First-principles data

Formula, Symmetry, Method, Density of states within about 0.2 eV of the Fermi level [states/eV per atom]
GeNbNi₂, Pmmn, LDA, 0.915